First-principles data

Within r²SCAN-D4/SMD//B3LYP-D4, the aqueous-phase reaction of HF2⁻ and NH4⁺ with the silicon cluster model Si(OH)3-SiH3 that breaks the Si–Si bond (associative mechanism, 3 additional explicit waters, preformed etchant complex at 1 mol/L) (remark: this method missed its lab check) is found to have a Gibbs free energy of intermediate 3 (bond cleaved, new group on the central atom) relative to the separated reactants at 25 °C of 40.3 kJ/mol, a fourth transition-state free energy with respect to infinitely separated reactants (2 hydrogen transfers, 25 °C) of 54.0 kJ/mol and a ΔG(separated reactants → product complex) at 25 °C of -109.9 kJ/mol.

Within rev-vdW-DF2//PBE0-D3(BJ), the gas-phase reaction Zn(iPr-amd)(C2H5) → ZnH(iPr-amd) + C2H4 (iPr-amd: N,N'-diisopropylacetamidinate) (remark: not checked against measurements) is found to have a reaction enthalpy at 298 K of 94.3 kJ/mol.

Within harmonic transition-state theory on rev-vdW-DF2, decomposition of adsorbed CHOH to adsorbed CH and adsorbed OH on the Rh(211) surface (remark: this method missed its lab check on barriers) is found to have a log10 of the forward rate coefficient in s⁻¹ at 200 °C of 2.7, a log10 of the forward rate coefficient in s⁻¹ at 300 °C of 4.4, a log10 of the forward rate coefficient in s⁻¹ at 400 °C of 5.7 and a log10(k_rev/s⁻¹) at 300 °C, per site at unit coverages of -2.9.

the reaction TiHCpCl2* → TiCpCl2* + H* on Al-terminated Al3Ti(110) was studied in harmonic transition-state theory on optB88-vdW//rev-vdW-DF2 (remark: the same calculation in rev-vdW-DF2 missed its lab check on barriers), where its log10 of the forward rate coefficient in s⁻¹ at 200 °C equals 7.8, its log10 of the forward rate coefficient in s⁻¹ at 300 °C equals 8.8, its log10 of the forward rate coefficient in s⁻¹ at 400 °C equals 9.4 and its log10(k_rev/s⁻¹) at 300 °C, per site at unit coverages equals 9.8.

Within rev-vdW-DF2//r²SCAN+rVV10, the reaction Zr* + 4 F* + 4 H2(g) → Zr vacancy + ZrH4(g) + 4 HF(g) at a top Zr atom (originally bonded to already come out onto the surface, 6.4 Å from its site, and has 6 F) on fluorinated monoclinic ZrO2(-111) surface at a F coverage of 18.0 nm⁻² (rebuilt surface geometry, in-plane cell area 1.33 nm²) (remark: r2SCAN+rVV10 missed its lab check on which materials etch; the surface has many rebuilt forms, and lower ones may exist; the surface is metastable, as it has a lower form) is found to have a total reaction energy per atom removed of 11.57 eV.

Within r²SCAN-D4//ωB97X-D3(BJ), the protolytic cleavage of a ligand from Rh(CH2CHCH2)3 by (CH3)2NNH2 yielding Rh(CH3N(CH3)NH)(CH2CHCH2)2 and CH3CHCH2 in the gas phase (remark: the same calculation in ωB97M-V missed its lab check on transition metals' reaction enthalpies) is found to have an enthalpy of reaction at 298 K of 6.0 kJ/mol.

Within RPBE on rescaled rev-vdW-DF2 geometries, Al-terminated Al3Ta(110) with subsurface interstitial H (H areal density 1.4 nm⁻², energetically preferred site in the top 2.15 Å of the solid) (remark: the same calculation in rev-vdW-DF2 missed its lab check on pure metals) is found to have a hydrogen absorption energy E_abs referenced to gas-phase 1/2 H2 (negative values are exothermic) of 0.61 eV and an energy relative to adsorbed H of 0.46 eV.

An O atom (bonded to 2 In and 1 Ga; 2.73 Å from the defect) at an O vacancy holding one H (charge +1; as H on metal; the missing O was bonded to 1 In and 2 Ga; nearest metals Ga at 1.5 Å, Ga at 2.0 Å, In at 2.5 Å, In at 3.2 Å and Ga at 3.6 Å) in a-InGaZnO4 (cooling rate 3 K/ps) was studied in r²SCAN (remark: not checked against measurements; a learned potential made the glass; includes a lasting rearrangement of the glass; without the cell's charged background, about 0.2 eV higher per unit of positive charge; with the core hole its sign may differ), where its initial-state O 1s core-level binding energy shift relative to the O average in the defect-free film equals -0.03 eV and its initial-state O 1s core-level shift (CLS) from the same atom's binding energy in the pristine structure equals 0.15 eV.